## clean Si(111)-2×2 with adatoms, reaction SiHCl3(g) → SiCl3* + H* (dissociative adsorption; SiCl3 goes to the Si rest atom and H to the Si adatom) at an adatom and the nearest rest atom (bare Si and bare Si), 1.54 nm² cell
HSE06-D3(BJ)//r2SCAN+rVV10 results
remark: r2SCAN+rVV10 missed its lab check on barriers; a barrierless path may exist
barrier height ΔE‡ referenced to the adsorbed reactant state: 0.35 eV
ΔE‡ relative to separated reactants: -0.25 eV
backward energy barrier: 2.25 eV
overall kinetic barrier (largest E_later − E_earlier over all pairs of states): 0.35 eV

## low-density amorphous structure of InGaZnO4 at 5.53 grams per cubic centimetre, O atom (bonded to 1 In and 2 Ga; 2.86 Å from the defect) at interstitial H (charge +1; as a hydroxyl; nearest metals Ga at 2.4 Å, Ga at 2.5 Å, In at 2.7 Å, Ga at 2.8 Å and In at 3.5 Å)
r2SCAN results
remark: such values missed their lab check; a learned potential made the glass
C_Q (e²qQ/h) of ¹⁷O: 5.44 MHz
quadrupolar asymmetry parameter η_Q: 0.53